{"compound": "W2NbIr", "space_group": "P4_2/mmc", "system": "constrained to the Ta2NbIr lattice", "method": "HSE06", "calculated band gap [eV]": 0.00}